Simulation summary

Crystal; Symmetry; System; Theory; Average electronic part of the relative permittivity; Long-wavelength index of refraction (isotropic average)
CdPb2S3; #71; -0.8% (001) biaxial strain; r²SCAN; 11.62; 3.408